Simulation summary

| Crystal | Symmetry | System | Method | Remark | Vertical PL energy, conduction band electron captured by the defect at q = +2 [eV] | Vertical optical ionization energy, hole to the valence band, initial charge state +2 [eV] |
|---|---|---|---|---|---|---|
| monoclinic ZnGaInO4 | P2/m | complex formed by antisite Ga on the Zn sublattice and an In vacancy, cation-ordered structure, In site coordinated by 6 O, average distance 2.19 Å, total magnetic moment 2 μB for q = +2 and 1 μB for q = +1 | HISS | the same atoms are lower as another defect; such values missed their lab check | 1.50 | 2.54 |